DFT results

r2SCAN predicts that TiFe₂Pt₉ (space group P4/mmm, no. 123) has a K0 of 252 GPa.
r2SCAN gives TbAuIn (space group P-62m, no. 189) a K0 of 94 GPa.
r2SCAN+rVV10 predicts that CsCeS₂F (space group P2₁/m, no. 11) has a K0 of 28 GPa.
r2SCAN+U gives Y2FeIrO7 (space group Imma) a K0 of 191 GPa.
r2SCAN predicts that HoCoGa₅ (space group P4/mmm, no. 123) has a K0 of 99 GPa.
r2SCAN predicts that HfMnPt₆ (space group P4/mmm, no. 123) has a K0 of 236 GPa.
r2SCAN+U gives orthorhombic Li₃CrF₆ a K0 of 63 GPa.
r2SCAN predicts that Ag2Zn7Ga2 (space group C2/m) has a K0 of 80 GPa.